Computed values

Within r2SCAN, CaHfN2 [R-3m] is found to have a fraction of the positive contribution to thermal expansion canceled by modes with negative Grüneisen parameters at 300 K (r2SCAN) of 0.00 % and an α_V/3 at 300 K (r2SCAN, full QHA) of 9.2 10⁻⁶/K. Within r2SCAN, rhombohedral Y9Al5S21 [R3] is found to have a fraction of the positive contribution to thermal expansion canceled by modes with negative Grüneisen parameters at 300 K (r2SCAN) of 0.00 % and an α_V/3 at 300 K (r2SCAN, full QHA) of 10.7 10⁻⁶/K. cubic Fe7Co [Im-3m] was studied in r2SCAN, where its fraction of the positive contribution to thermal expansion canceled by modes with negative Grüneisen parameters at 300 K (r2SCAN) equals 0.00 % and its α_V/3 at 300 K (r2SCAN, full QHA) equals 12.0 10⁻⁶/K. Co9Ge4B2 [I-42m] was studied in r2SCAN, where its fraction of the positive contribution to thermal expansion canceled by modes with negative Grüneisen parameters at 300 K (r2SCAN) equals 0.00 %, its α_V/3 at 300 K (r2SCAN, full QHA) equals 13.0 10⁻⁶/K and its per-kelvin thermal expansion mismatch stress on a silicon wafer (using the r2SCAN expansivity) equals 3.33 MPa/K. rock-salt BaO [Fm-3m] was studied in r2SCAN, where its fraction of the positive contribution to thermal expansion canceled by modes with negative Grüneisen parameters at 300 K (r2SCAN) equals 0.00 %, its α_V/3 at 300 K (r2SCAN, full QHA) equals 16.7 10⁻⁶/K and its average αK_T from 300 to 1000 K calculated with r²SCAN equals 3.51 MPa/K. Measurements on it find a linear thermal expansion coefficient of 17.8 10⁻⁶/K (mean). Within r2SCAN, La3PbC [Pm-3m] is found to have a fraction of the positive contribution to thermal expansion canceled by modes with negative Grüneisen parameters at 300 K (r2SCAN) of 1 % and an α_V/3 at 300 K (r2SCAN, full QHA) of 7.6 10⁻⁶/K. Within r2SCAN, tetragonal ScCo2B2 [I4/mmm] is found to have a fraction of the positive contribution to thermal expansion canceled by modes with negative Grüneisen parameters at 300 K (r2SCAN) of 0.00 %, an α_V/3 at 300 K (r2SCAN, full QHA) of 11.5 10⁻⁶/K and a per-kelvin thermal expansion mismatch stress on a silicon wafer (using the r2SCAN expansivity) of 3.21 MPa/K. Within r2SCAN, Zr2SnC MAX phase is found to have a fraction of the positive contribution to thermal expansion canceled by modes with negative Grüneisen parameters at 300 K (r2SCAN) of 0.00 % and an α_V/3 at 300 K (r2SCAN, full QHA) of 8.0 10⁻⁶/K. When Zr2SnC (P63/mmc) is measured, the linear thermal expansion coefficient is 8.3 10⁻⁶/K (211 MAX phase, polycrystal, dilatometry).